crystal	system	functional	remark	nuclear quadrupole coupling constant C_Q of ⁷¹Ga [MHz]	asymmetry ηQ of the quadrupole coupling tensor
a-InGaZnO₄ obtained at a quenching rate of 3 K ps⁻¹	Ga atom (bonded to 4 O; to 5 O without the defect; 3.31 Å from the defect) at an O vacancy holding one H (charge +1; as H on metal; the missing O was bonded to 1 In, 1 Ga and 2 Zn; nearest metals Zn at 1.7 Å, Zn at 1.8 Å, Ga at 2.1 Å, In at 3.0 Å and Zn at 3.2 Å)	DFT-r2SCAN	such values missed their lab check; a learned potential made the glass; includes a lasting rearrangement of the glass	14.0	0.79